Relaxed structures from a DFT study of interstitial Cu at the Cd core of the Frank partial of interstitial type in CdTe (F-43m)

They can include metastable forms and reference structures, such as a clean host or a free molecule. Learned potentials proposed many of the starting structures, and made any amorphous part.

The defect in the dipole's cell (Cd312CuTe312, charge +3), relaxed in r2SCAN:
625
Lattice="24.1519 -24.6526 0.0031 23.9229 24.6526 -0.1369 0 0 18.5481" pbc="T T T"
Te 33.375 -8.525 -0.065
Cd 38.97 -4.89 -0.067
Te 28.158 -4.234 -0.067
Te 38.992 -2.056 -0.102
Te 22.653 -0.44 -0.053
Cd 25.36 0.478 -0.053
Te 25.322 3.327 -0.069
Cd 28.021 4.269 -0.075
Te 41.392 5.059 -0.125
Te 19.885 7.133 -0.072
Te 28.042 7.118 -0.085
Cd 22.602 8.015 -0.084
Te 35.98 8.08 -0.092
Cd 30.675 8.206 -0.072
Cd 38.579 9.363 -0.109
Te 22.7 10.865 -0.095
Te 30.763 11.057 -0.1
Te 14.661 11.614 -0.069
Cd 25.387 11.806 -0.102
Cd 17.437 12.159 -0.082
Cd 33.283 12.415 -0.111
Cd 28.1 15.656 -0.118
Te 28.097 18.489 -0.129
Cd 27.928 -18.432 -0.023
Te 20.011 -15.708 -0.01
Te 27.928 -15.613 -0.025
Cd 30.621 -14.778 -0.025
Cd 22.649 -14.651 -0.022
Te 14.713 -12.473 0.025
Te 30.635 -11.955 -0.035
Te 22.652 -11.82 -0.022
Cd 33.405 -11.396 -0.044
Cd 17.293 -11.22 -0.001
Cd 25.32 -10.841 -0.033
Te 9.515 -9.415 0.013
Te 17.388 -8.383 -0.003
Cd 12.072 -8.116 0.032
Cd 36.171 -8.115 -0.047
Te 25.367 -7.997 -0.041
Cd 19.969 -7.148 -0.025
Cd 28.063 -7.095 -0.045
Te 36.157 -5.215 0.004
Cd 6.788 -5.087 0.021
Te 20 -4.29 -0.028
Cd 30.881 -3.387 -0.04
Cd 22.671 -3.297 -0.045
Te 6.723 -2.27 0.006
Cd 4.066 -1.379 -0.003
Cd 17.076 0.316 -0.037
Cd 37.319 2.545 -0.028
Te 17.034 3.323 0.013
Te 33.556 3.486 -0.041
Cd 19.756 4.251 -0.047
Te 11.87 8.546 0.022
Cd 14.71 8.74 -0.043
Te 12.242 -5.297 0.055
Cd 35.779 5.327 0.054
Cd 11.831 5.786 0.298
Cd 37.234 -0.049 0.749
Te 8.064 1.568 2.013
Cd 13.683 -1.004 2.096
Cd 45.471 2.392 2.124
Te 40.293 -5.839 2.225
Te 16.03 -4.656 2.241
Te 43.148 -2.364 2.178
Cd 40.545 -1.428 2.19
Cd 8.064 -1.227 2.238
Te 34.82 -0.999 2.213
Te 26.809 -0.444 2.247
Cd 29.52 0.468 2.232
Te 40.362 1.378 2.246
Cd 5.363 2.4 2.19
Te 29.443 3.329 2.242
Te 12.87 4.1 2.237
Cd 40.033 5.821 2.207
Te 23.972 7.087 2.24
Te 32.095 7.274 2.228
Cd 26.663 8.045 2.238
Cd 18.607 8.201 2.248
Cd 34.516 8.815 2.221
Te 26.745 10.889 2.221
Te 18.67 11.061 2.234
Te 34.684 11.631 2.209
Cd 21.396 11.857 2.224
Cd 29.394 11.946 2.226
Te 21.441 14.696 2.206
Te 29.473 14.79 2.206
Cd 24.13 15.606 2.201
Cd 16.128 15.982 2.221
Cd 32.06 16 2.216
Te 24.129 18.439 2.182
Cd 26.779 19.434 2.187
Cd 18.903 19.477 2.198
Cd 24.132 23.236 2.162
Te 24.178 -23.25 2.272
Te 21.385 -19.449 2.308
Te 29.198 -19.44 2.281
Cd 24.017 -18.421 2.301
Te 16.049 -16.035 2.346
Te 31.929 -15.753 2.283
Te 23.963 -15.598 2.299
Cd 18.657 -14.869 2.324
Cd 26.623 -14.639 2.289
Te 34.703 -12.371 2.301
Te 18.683 -12.046 2.315
Te 26.635 -11.808 2.288
Cd 13.309 -11.694 2.345
Cd 29.335 -10.958 2.282
Cd 21.299 -10.908 2.299
Te 37.474 -9.115 2.27
Te 21.343 -8.064 2.292
Te 29.362 -8.115 2.271
Cd 15.971 -7.508 2.284
Cd 32.11 -7.446 2.254
Cd 24.009 -7.069 2.282
Te 8.241 -5.827 2.322
Te 32.111 -4.551 2.255
Te 24.069 -4.218 2.267
Cd 34.871 -3.998 2.273
Cd 18.589 -3.387 2.291
Cd 26.764 -3.301 2.252
Te 2.842 -2.386 2.324
Te 18.531 -0.506 2.287
Cd 21.227 0.476 2.261
Te 21.181 3.335 2.269
Cd 23.905 4.239 2.253
Cd 32.08 4.399 2.269
Te 37.451 4.55 2.291
Cd 15.657 4.572 2.257
Cd 7.697 6.089 2.281
Te 15.857 7.49 2.264
Cd 13.364 12.664 2.256
Te 13.446 -8.867 2.369
Cd 10.818 -4.571 2.372
Te 10.882 -1.735 2.449
Cd 10.545 9.45 2.372
Cu 37.91 2.019 2.545
Cd 36.973 -0.057 4.012
Te 38.946 -2.086 4.43
Cd 33.525 0.52 4.426
Cd 38.921 -4.904 4.511
Cd 44.447 -1.421 4.491
Te 44.331 1.382 4.493
Te 3.981 1.454 4.489
Cd 8.957 2.367 4.544
Te 33.562 3.413 4.541
Te 41.419 5.057 4.519
Cd 11.787 5.453 4.45
Te 35.96 8.036 4.507
Cd 38.521 9.35 4.508
Te 22.702 10.866 4.543
Te 30.775 11.036 4.539
Cd 25.386 11.816 4.538
Te 25.449 14.658 4.522
Te 17.412 14.965 4.534
Cd 20.157 15.677 4.528
Cd 28.104 15.675 4.522
Te 20.172 18.502 4.515
Te 28.121 18.51 4.5
Cd 22.856 19.406 4.51
Te 22.9 22.235 4.492
Cd 25.481 -22.238 4.553
Te 25.292 -19.413 4.614
Cd 20.106 -18.51 4.64
Cd 27.934 -18.444 4.602
Te 20.029 -15.705 4.641
Te 27.923 -15.622 4.602
Cd 30.611 -14.78 4.584
Cd 22.662 -14.642 4.625
Te 14.715 -12.482 4.649
Te 30.635 -11.956 4.597
Te 22.654 -11.813 4.622
Cd 33.398 -11.358 4.618
Cd 17.281 -11.2 4.621
Cd 25.323 -10.843 4.612
Te 33.366 -8.502 4.587
Te 17.366 -8.361 4.601
Te 25.365 -8.001 4.603
Cd 36.146 -8.037 4.564
Cd 19.96 -7.162 4.609
Cd 28.063 -7.108 4.597
Te 36.096 -5.133 4.567
Cd 6.811 -5.046 4.618
Te 20.005 -4.304 4.591
Te 28.124 -4.249 4.581
Cd 14.713 -3.905 4.633
Cd 30.85 -3.443 4.578
Cd 22.672 -3.299 4.581
Te 6.832 -2.219 4.582
Cd 4.147 -1.361 4.619
Te 30.902 -0.536 4.571
Te 22.661 -0.444 4.568
Cd 17.12 0.404 4.614
Cd 25.368 0.473 4.557
Cd 41.701 2.257 4.578
Te 25.325 3.323 4.568
Te 16.985 3.357 4.574
Cd 19.734 4.247 4.579
Cd 28.022 4.267 4.56
Te 8.976 5.173 4.606
Cd 35.831 5.232 4.578
Te 19.881 7.129 4.569
Te 28.057 7.116 4.55
Cd 22.599 8.014 4.56
Cd 30.708 8.179 4.558
Te 11.851 8.303 4.625
Cd 14.66 8.701 4.569
Te 14.628 11.57 4.576
Cd 17.407 12.126 4.55
Cd 33.309 12.376 4.559
Te 9.525 -9.445 4.676
Cd 12.052 -8.079 4.694
Te 14.592 -1.051 4.686
Te 12.157 -5.249 4.76
Te 11.7 1.769 4.94
Cd 11.541 -1.088 5.08
Cd 37.872 2.204 5.249
Cd 40.538 -1.318 6.593
Te 40.268 -5.845 6.81
Cd 43.018 -5.17 6.814
Cd 34.91 -3.796 6.811
Te 43.105 -2.352 6.781
Te 35.071 -0.803 6.805
Te 7.656 1.413 6.809
Te 40.191 1.421 6.79
Cd 45.571 2.39 6.815
Te 37.414 4.504 6.79
Cd 39.952 5.83 6.785
Te 21.443 14.69 6.846
Te 29.464 14.784 6.843
Cd 24.13 15.608 6.842
Cd 16.122 15.979 6.842
Cd 32.044 16.007 6.849
Te 24.145 18.442 6.83
Cd 26.798 19.439 6.82
Cd 24.16 23.251 6.804
Te 24.279 -23.232 6.918
Te 29.199 -19.392 6.935
Cd 24.025 -18.42 6.936
Te 31.914 -15.709 6.916
Te 23.982 -15.596 6.939
Cd 18.63 -14.863 6.946
Cd 26.645 -14.639 6.929
Te 34.708 -12.411 6.916
Te 18.663 -12.037 6.943
Te 26.653 -11.806 6.926
Cd 21.283 -10.911 6.938
Cd 29.352 -10.946 6.918
Te 37.464 -9.094 6.866
Te 21.328 -8.066 6.931
Te 29.393 -8.099 6.91
Cd 32.138 -7.38 6.906
Cd 23.995 -7.073 6.918
Te 16.116 -4.732 6.931
Te 32.167 -4.491 6.888
Te 24.042 -4.222 6.909
Cd 18.634 -3.375 6.912
Cd 26.736 -3.311 6.898
Te 2.872 -2.377 6.928
Te 18.575 -0.5 6.909
Te 26.763 -0.455 6.887
Cd 21.26 0.478 6.89
Cd 29.46 0.462 6.879
Cd 5.047 2.451 6.89
Te 21.172 3.338 6.897
Te 29.443 3.32 6.872
Cd 23.895 4.238 6.882
Cd 32.104 4.35 6.859
Cd 7.711 6.149 6.913
Te 23.979 7.086 6.876
Te 32.119 7.229 6.856
Te 15.832 7.471 6.9
Cd 26.669 8.044 6.865
Cd 18.601 8.194 6.887
Cd 34.588 8.71 6.888
Cd 10.549 9.388 6.915
Te 26.743 10.889 6.856
Te 18.663 11.052 6.869
Te 34.715 11.544 6.862
Cd 21.392 11.849 6.861
Cd 29.394 11.94 6.853
Cd 13.355 12.683 6.888
Te 21.399 -19.452 6.959
Te 16.019 -16.024 6.959
Cd 13.317 -11.737 6.979
Te 13.463 -8.91 6.985
Cd 15.999 -7.578 6.951
Te 8.179 -5.821 6.968
Cd 8.079 -1.394 6.969
Cd 15.916 4.519 6.966
Cd 10.711 -4.499 7.096
Te 12.988 4.71 7.104
Te 10.757 -1.728 7.606
Te 12.004 2.133 7.649
Te 14.556 -0.899 8.821
Cd 9.208 2.531 8.809
Cd 33.497 0.44 8.942
Cd 41.584 2.375 9.043
Te 36.161 -5.065 9.105
Cd 39.006 -4.884 9.144
Te 39.333 -2.082 9.087
Cd 44.38 -1.399 9.108
Cd 36.726 -1.341 9.099
Te 44.211 1.407 9.09
Cd 35.886 4.951 9.141
Te 41.355 5.141 9.134
Te 20.16 18.527 9.132
Cd 22.843 19.436 9.133
Te 22.855 22.268 9.11
Te 30.654 -11.936 9.24
Cd 33.424 -11.36 9.235
Cd 25.319 -10.848 9.24
Te 33.402 -8.488 9.217
Te 25.36 -8.006 9.234
Cd 36.18 -7.998 9.164
Cd 28.057 -7.118 9.222
Te 19.995 -4.295 9.249
Te 28.117 -4.26 9.213
Cd 14.692 -3.738 9.163
Cd 30.839 -3.448 9.195
Cd 22.665 -3.3 9.236
Te 30.863 -0.549 9.191
Te 22.65 -0.444 9.223
Cd 17.078 0.31 9.238
Cd 25.36 0.471 9.216
Te 3.917 1.441 9.249
Te 25.316 3.321 9.201
Te 33.522 3.343 9.17
Cd 19.758 4.249 9.23
Cd 28.01 4.27 9.177
Te 9.059 5.271 9.221
Te 19.884 7.131 9.206
Te 28.059 7.117 9.181
Te 36.021 7.827 9.157
Cd 22.6 8.014 9.193
Cd 30.713 8.175 9.161
Cd 14.71 8.737 9.229
Cd 38.511 9.298 9.153
Te 22.696 10.865 9.183
Te 30.777 11.031 9.163
Te 14.666 11.61 9.194
Cd 25.382 11.808 9.174
Cd 17.442 12.158 9.189
Cd 33.315 12.364 9.171
Te 25.437 14.648 9.164
Te 17.422 14.994 9.163
Cd 20.167 15.702 9.159
Cd 28.091 15.659 9.16
Te 28.089 18.492 9.152
Cd 25.442 -22.217 9.283
Te 25.284 -19.396 9.266
Cd 20.083 -18.505 9.265
Cd 27.926 -18.425 9.256
Te 20.013 -15.697 9.264
Te 27.937 -15.606 9.254
Cd 30.629 -14.76 9.251
Cd 22.652 -14.649 9.252
Te 14.706 -12.519 9.299
Te 22.651 -11.819 9.251
Cd 17.274 -11.239 9.274
Te 9.529 -9.459 9.292
Te 17.382 -8.397 9.272
Cd 12.077 -8.135 9.31
Cd 19.96 -7.154 9.252
Te 12.246 -5.313 9.331
Cd 6.778 -5.08 9.3
Te 6.713 -2.264 9.286
Cd 4.054 -1.376 9.282
Te 17.036 3.319 9.289
Te 11.87 8.55 9.297
Cd 11.832 5.79 9.57
Te 34.973 -1.021 11.278
Te 8.066 1.571 11.287
Cd 34.905 -3.973 11.422
Cd 13.684 -1.007 11.368
Te 40.35 1.373 11.396
Cd 45.435 2.387 11.435
Cd 32.059 4.397 11.436
Te 37.475 -9.105 11.468
Te 29.375 -8.108 11.544
Cd 32.123 -7.428 11.54
Te 40.293 -5.855 11.465
Te 16.031 -4.666 11.517
Te 32.143 -4.535 11.508
Te 24.067 -4.22 11.547
Cd 26.764 -3.305 11.541
Te 43.146 -2.364 11.456
Cd 8.065 -1.224 11.511
Te 26.797 -0.447 11.529
Cd 21.23 0.475 11.538
Cd 29.495 0.494 11.511
Cd 5.366 2.403 11.467
Te 21.185 3.335 11.546
Te 29.425 3.341 11.505
Te 12.872 4.102 11.508
Cd 23.911 4.237 11.529
Cd 15.66 4.573 11.53
Te 37.387 4.621 11.544
Cd 39.992 5.832 11.493
Te 23.979 7.086 11.512
Te 32.119 7.261 11.477
Te 15.858 7.492 11.538
Cd 26.67 8.04 11.499
Cd 18.608 8.206 11.524
Cd 34.62 8.689 11.455
Te 26.746 10.885 11.49
Te 18.666 11.068 11.513
Te 34.725 11.528 11.472
Cd 21.392 11.863 11.501
Cd 29.399 11.935 11.479
Cd 13.364 12.67 11.505
Te 21.431 14.703 11.486
Te 29.474 14.781 11.472
Cd 24.12 15.614 11.479
Cd 16.132 15.967 11.489
Cd 32.058 15.996 11.471
Te 24.113 18.448 11.46
Cd 26.766 19.438 11.465
Cd 18.896 19.472 11.465
Cd 24.102 23.237 11.45
Te 24.148 -23.248 11.561
Te 21.361 -19.45 11.592
Te 29.203 -19.436 11.557
Cd 23.996 -18.423 11.582
Te 16.028 -16.025 11.617
Te 31.931 -15.747 11.557
Te 23.958 -15.599 11.576
Cd 18.641 -14.87 11.59
Cd 26.619 -14.638 11.565
Te 34.704 -12.362 11.579
Te 18.677 -12.047 11.59
Te 26.639 -11.807 11.562
Cd 13.317 -11.726 11.618
Cd 29.339 -10.952 11.555
Cd 21.294 -10.91 11.571
Te 13.453 -8.894 11.644
Te 21.34 -8.066 11.567
Cd 15.971 -7.519 11.56
Cd 24.006 -7.071 11.555
Te 8.241 -5.832 11.589
Cd 10.818 -4.573 11.641
Cd 18.588 -3.39 11.569
Te 2.817 -2.381 11.605
Cd 40.554 -1.4 11.58
Te 18.533 -0.508 11.563
Cd 7.701 6.095 11.555
Cd 10.546 9.458 11.647
Te 10.882 -1.737 11.719
Cd 37.885 2.091 12.514
Cd 36.867 -0.392 13.296
Te 36.162 -5.218 13.697
Cd 11.792 5.455 13.722
Cd 25.476 -22.239 13.829
Cd 36.172 -8.12 13.79
Cd 38.986 -4.951 13.786
Cd 30.902 -3.428 13.826
Te 6.828 -2.219 13.85
Te 39.014 -2.125 13.803
Cd 44.396 -1.419 13.798
Te 30.91 -0.505 13.844
Te 22.664 -0.442 13.847
Cd 25.37 0.478 13.841
Te 44.235 1.385 13.785
Te 3.975 1.455 13.761
Cd 41.578 2.224 13.793
Cd 8.964 2.371 13.815
Te 25.336 3.327 13.847
Te 16.988 3.361 13.848
Te 33.478 3.577 13.819
Cd 28.035 4.273 13.849
Te 41.364 5.031 13.805
Cd 35.827 5.221 13.832
Te 19.884 7.133 13.843
Te 28.062 7.119 13.818
Cd 22.602 8.016 13.831
Cd 30.711 8.18 13.792
Cd 14.662 8.71 13.839
Cd 38.543 9.344 13.807
Te 22.702 10.867 13.816
Te 30.779 11.036 13.796
Te 14.624 11.58 13.836
Cd 25.388 11.816 13.806
Cd 17.402 12.138 13.828
Cd 33.318 12.364 13.774
Te 25.447 14.657 13.792
Te 17.399 14.98 13.823
Cd 20.146 15.687 13.808
Cd 28.104 15.671 13.787
Te 20.151 18.514 13.799
Te 28.119 18.507 13.768
Cd 22.838 19.414 13.789
Te 22.856 22.245 13.781
Te 25.292 -19.413 13.885
Cd 20.063 -18.527 13.918
Cd 27.934 -18.442 13.874
Te 20.006 -15.719 13.911
Te 27.921 -15.621 13.877
Cd 30.61 -14.78 13.859
Cd 22.642 -14.65 13.897
Te 14.721 -12.491 13.938
Te 30.632 -11.956 13.872
Te 22.649 -11.819 13.893
Cd 33.393 -11.358 13.899
Cd 17.286 -11.203 13.902
Cd 25.319 -10.842 13.882
Te 9.529 -9.455 13.924
Te 33.372 -8.499 13.872
Te 17.369 -8.364 13.88
Te 25.371 -7.997 13.874
Cd 19.963 -7.163 13.886
Cd 28.067 -7.093 13.859
Cd 6.808 -5.046 13.881
Te 20.008 -4.304 13.869
Te 28.164 -4.232 13.859
Cd 14.713 -3.906 13.904
Cd 22.674 -3.298 13.861
Cd 4.143 -1.36 13.888
Cd 17.121 0.407 13.887
Cd 19.737 4.251 13.854
Te 8.981 5.176 13.878
Te 35.98 8.018 13.856
Te 11.854 8.305 13.896
Cd 12.052 -8.082 13.955
Te 12.158 -5.251 14.028
Te 14.594 -1.052 13.957
Te 11.707 1.774 14.211
Cd 11.545 -1.084 14.347
Cd 33.341 0.796 14.362
Cd 37.325 1.635 15.31
Te 37.454 -9.108 16.146
Te 40.255 -5.824 16.143
Cd 43.014 -5.158 16.111
Cd 34.969 -4.584 16.122
Te 43.038 -2.338 16.093
Cd 40.444 -1.331 16.131
Te 35.241 -0.27 16.127
Te 7.661 1.411 16.077
Te 40.116 1.427 16.099
Cd 45.54 2.387 16.074
Cd 39.946 5.729 16.122
Te 23.982 7.088 16.147
Cd 26.672 8.046 16.136
Cd 34.522 8.799 16.138
Te 26.746 10.889 16.125
Te 18.66 11.059 16.144
Te 34.691 11.615 16.125
Cd 21.391 11.851 16.133
Cd 29.399 11.938 16.113
Te 21.441 14.692 16.119
Te 29.467 14.783 16.107
Cd 24.131 15.606 16.113
Cd 16.108 15.99 16.139
Cd 32.045 16.008 16.094
Te 24.144 18.44 16.097
Cd 26.799 19.436 16.089
Cd 24.16 23.252 16.072
Te 24.253 -23.232 16.182
Te 21.394 -19.455 16.22
Te 29.202 -19.394 16.203
Cd 24.022 -18.421 16.202
Te 31.914 -15.713 16.189
Te 23.972 -15.597 16.209
Cd 18.61 -14.894 16.224
Cd 26.636 -14.64 16.201
Te 34.71 -12.42 16.188
Te 18.661 -12.061 16.22
Te 26.644 -11.807 16.198
Cd 13.315 -11.715 16.249
Cd 29.344 -10.955 16.192
Cd 21.279 -10.921 16.211
Te 21.334 -8.073 16.205
Te 29.371 -8.104 16.182
Cd 16.001 -7.57 16.225
Cd 32.101 -7.395 16.185
Cd 23.999 -7.071 16.19
Te 8.181 -5.819 16.228
Te 16.115 -4.725 16.205
Te 32.184 -4.477 16.172
Te 24.06 -4.219 16.182
Cd 18.634 -3.371 16.186
Cd 26.757 -3.301 16.171
Te 2.87 -2.379 16.196
Cd 8.082 -1.396 16.235
Te 18.574 -0.496 16.183
Te 26.776 -0.444 16.171
Cd 21.259 0.483 16.166
Cd 29.473 0.465 16.17
Cd 5.055 2.45 16.156
Te 21.176 3.342 16.171
Te 29.461 3.333 16.166
Cd 23.901 4.24 16.159
Te 37.311 4.414 16.239
Cd 15.915 4.526 16.238
Cd 32.088 4.456 16.189
Cd 7.715 6.146 16.186
Te 32.079 7.312 16.154
Te 15.832 7.479 16.173
Cd 18.601 8.2 16.16
Cd 10.55 9.381 16.187
Cd 13.36 12.672 16.161
Te 16.01 -16.105 16.253
Te 13.46 -8.892 16.256
Cd 10.712 -4.495 16.361
Te 12.989 4.713 16.378
Te 10.76 -1.724 16.872
Te 12.008 2.134 16.921
Te 14.553 -0.891 18.096
Cd 9.209 2.528 18.082
Cd 14.69 -3.729 18.435
Cd 44.401 -1.419 18.386
Cd 33.637 0.562 18.436
Te 44.211 1.387 18.356
Cd 41.553 2.264 18.421
Te 25.445 14.646 18.432
Te 17.418 14.997 18.447
Cd 20.166 15.699 18.434
Te 20.165 18.524 18.413
Cd 22.851 19.426 18.408
Te 22.872 22.257 18.38
Cd 25.45 -22.221 18.533
Te 25.286 -19.4 18.527
Cd 20.098 -18.513 18.535
Te 30.971 -0.49 18.458
Te 3.924 1.437 18.512
Te 9.059 5.267 18.496
